Compound  Space group  Case  Theory  Remark  Result
alpha-quartz SiO2  -  pair made of a C substitutional on O and a C substitutional on O, C1-symmetric defect with net charge -1  PBEsol at r2SCAN's lattice  -  C-C bond distance at the defect site 1.486 angstrom
corundum (Al2O3)  -  pair made of a C substitutional on O and a C substitutional on O, C1-symmetric defect with net charge -1  r²SCAN  -  C-C bond distance at the defect site 1.617 angstrom; total magnetic moment (spin contribution) 1 μ_B
m-HfO2  -  pair made of a C substitutional on O and a C substitutional on O, net charge -1, O site (CN = 4) + O site (CN = 3), symmetry C1  r²SCAN  -  C-C bond distance at the defect site 1.475 angstrom; total magnetic moment (spin contribution) 1 μ_B
distorted form of the adsorbate-free c-TaN(100) surface  -  C atom (in C4F2; bonded to C, and to N and 2 Ta of the surface) of reacted hexafluorobutadiene (split into C4F2 (on N and Ta) and 4 × F (on Ta)), θ = 0.65 nm⁻²  r2SCAN+rVV10  the thin slab distorts; the surface is metastable, as it has a lower form; other products may be lower  d(C–C) 1.42 angstrom; C–N(surf) bond length 1.47 angstrom; distance from C to the nearest surface Ta atom 2.16 angstrom; d_max(C–Ta) to the surface 2.31 angstrom; height h above the top non-H atom of the adsorbate-free slab 0.8 angstrom
4H-SiC  -  pair made of a P substitutional on Si and a C interstitial, 4H polytype, charge state 0, point group Cs  r²SCAN  -  C-C bond distance at the defect site 1.403 angstrom; d_min(P–C) at the defect 1.663 angstrom; total magnetic moment (spin contribution) 1 μ_B
sinoite (Si2N2O)  -  pair made of a C substitutional on N and a C substitutional on N, C1-symmetric defect with net charge +2  RPBE at r2SCAN's lattice  the structure may be metastable in r2SCAN  C-C bond distance at the defect site 1.428 angstrom
bare TiN(100)  -  C atom (bonded to 2 C and S) of intact adsorbed PhSH, coverage 0.86 per nm²  r2SCAN+rVV10  -  d(C–C) 1.40 angstrom; C–S bond length 1.77 angstrom; height h above the top non-H atom of the adsorbate-free slab 2.8 angstrom
hafnium zirconium oxide HfZrO4  Pc, no. 7  pair made of a C substitutional on O and a C substitutional on O, polar orthorhombic phase, Hf and Zr in alternate (001) planes, charge -2, at a 4-fold site of O and a 3-fold site of O, C1 symmetry  RPBE at r2SCAN's lattice  -  C-C bond distance at the defect site 1.514 angstrom
bare Ru(0001)  -  C atom (in C12H10Mo; bonded to 2 C and Mo, and to 2 Ru of the surface; one of 2 alike) of reacted Mo(C6H6)2 (split into C12H10Mo (on Ru) and 2 × H (on Ru)), coverage 0.99 per nm²  r2SCAN+rVV10  other products may be lower  d(C–C) 1.43 angstrom; C–Mo bond length 2.37 angstrom; distance from C to the nearest surface Ru atom 2.02 angstrom; d_max(C–Ru) to the surface 2.48 angstrom; height h above the top non-H atom of the adsorbate-free slab 1.8 angstrom
C  Fd-3m  As on C's site next to interstitial C, charge 0, Cs symmetry  RPBE at r2SCAN's lattice  the defect's name may not fit its relaxed structure; the defect has a further local mode, which wasn't calculated  minimum C-C bond distance at the defect site 1.332 angstrom